First-principles data

a free-standing (110) film of 4 cation layers cut from rutile (P42/mnm) TiO2 (2×1 cell, with 1 × (O replaced by 2 F) on each face per 38 Å² cell) was studied in r²SCAN+rVV10 (remark: not checked against measurements; these methods wrongly put other TiO2 phases below rutile), where its energy relative to the bulk rutile (P42/mnm) phase and free HF and H2O at 0 K equals 50.1 meV per cation.